Computed values

formula  system  theory  maximal single-atom displacement in the host sheet [angstrom]  total magnetic moment [μB]
one H atom on free-standing monolayer h-BN with a four-atom hole (one N and its three neighbours) whose 6 rim atoms each carry one H  where it comes down on the surface  r²SCAN+rVV10  0.01  1